DFT results

Calculations on TlInSSe (P4/mmm) (+3.6% biaxial strain in the (100) plane) with GGA-PBE yield a mean atomic volume of 26 A^3/atom.

With PBE+U, we obtain for Ca2NiF6 (Cmce) a maximum site-projected spin moment of 1.840 μB.